Task: estimate the DFT-r2SCAN result for anduoite (RuAs2).
Answer: crystal density 8.24 g/cm3, energy relative to competing phases -139 meV per atom and energy of cohesion 4.46 eV/atom
When it is measured, the density is 8.25 g/cm³ (marcasite, from X-ray cell).

Q: What does AMSET (on r2SCAN's bands) give for ZrGeO4 (I41/a) (wavelength: 193, thickness: 1200, diameter: 40, bias: 3, gap: HSE06, bands: semilocal)?
A: The electron mobility in the photodiode is 22.6 cm2/V·s and the hole mobility in the photodiode is 5.6 cm2/V·s.

Task: estimate the r2SCAN with the gap of HSE06, with independent particles result for HgGe5Si2SbAs (P3m1).
Answer: imaginary part of the film's refractive index at 365 nm 2.10 and index of refraction of the film at 365 nm 4.14

Q: What does DFT-HSE06 give for CuHg2AlTe4 (I-4)?
A: The computed smallest direct gap is 0.98 eV, the crystal density is 6.68 g/cm3 and the energy relative to competing phases is 2 meV per atom.

Q: What does DFT-r2SCAN give for HgBe3I4Br4 (Cc)?
A: The crystal density is 2.04 g/cm3, the energy relative to competing phases is 32 meV per atom and the energy of cohesion is 2.66 eV/atom.

Task: estimate the Boltzmann equation in PET-MAD, on a structure that the potential relaxed and DFT didn't result for AgCu2TaSe4 (P-42m) (temperature: 300).
Answer: average lattice thermal conductivity at 300 K from the Boltzmann transport equation with a machine-learned potential 1.45 W m⁻¹ K⁻¹, maximum directional lattice thermal conductivity κ_lat at T = 300 K (BTE with MLIP force constants) 1.58 W m⁻¹ K⁻¹, lowest directional lattice thermal conductivity at 300 K from the Boltzmann transport equation with a machine-learning interatomic potential 1.19 W m⁻¹ K⁻¹, ratio of largest to smallest principal lattice thermal conductivity at 300 K from the phonon Boltzmann equation with a machine-learnt potential 1.33, Tr(κL)/3 of the isotope-pure crystal at 300 K from the phonon Boltzmann equation with an ML interatomic potential 1.46 W m⁻¹ K⁻¹ and avg. phonon linewidth/frequency (300 K, BTE, ML potential) 3.29 %

Q: What does DFT-r2SCAN give for NiSi3P4 (Cm, monoclinic)?
A: The shear modulus is 68 GPa and the Young's modulus E is 167 GPa.

Q: What does r2SCAN+rVV10 give for CuGe2AsTe (P2_1/c, monoclinic)?
A: The volume per atom is 23.9 Å³/atom.

Task: estimate the Boltzmann equation in r2SCAN result for InO (I4/mmm).
Answer: off-diagonal share of the lattice thermal conductivity at 300 K from r2SCAN Boltzmann transport 1.23 %, κL anisotropy (max/min) at 300 K from the r²SCAN phonon BTE 1.24, lattice thermal conductivity along the least conductive direction at 300 K (BTE, r2SCAN) 20.37 W m⁻¹ K⁻¹, average frequency-normalised phonon broadening at 300 K at the r2SCAN level 1.9 % and average lattice thermal conductivity at 300 K from the Boltzmann transport equation with r2SCAN 23.56 W m⁻¹ K⁻¹

Q: What does DFT-r2SCAN give for Na2CaMg3Al2S8 (P1)?
A: The volume per atom is 23.7 Å³/atom.

Q: What does DFT-r2SCAN give for Al2Sc5LuLa8O24 (P-1, triclinic)?
A: The volume per atom is 12.9 Å³/atom.

Task: estimate the DFT-r2SCAN result for TiBiY4Te4 (I4/m, tetragonal) (wavelength: 633, thickness: 10).
Answer: CIE 1976 colour parameter b* -8, metric chroma (C*) 8, solar absorptance of a flat surface 56 %, daylight transmittance at a film thickness of 10 nm 61 %, average C_abs/V of a small sphere in water (λ = 400–700 nm) 14.4 μm² per μm³ and average C_abs/V of a small sphere in water (λ = 700–1350 nm) 16.9 μm² per μm³